Calculated properties

Crystal  Case  Method  Remark  O 1s binding energy shift without final-state effects, relative to the O average in the defect-free film [eV]  Defect-induced initial-state shift in the O 1s binding energy of the same atom [eV]
amorphous indium gallium oxide with an atomic In:Ga ratio of 1:5  O atom (bonded to 1 In and 2 Ga; 3.43 Å from the defect) at interstitial H (charge +1; as a hydroxyl; nearest metals Ga at 2.3 Å, Ga at 2.6 Å, Ga at 2.6 Å, Ga at 2.7 Å and Ga at 2.9 Å)  DFT-r2SCAN  not checked against measurements; a learned potential made the glass; without the cell's charged background, about 0.2 eV higher per unit of positive charge; with the core hole its sign may differ  -0.20  0.12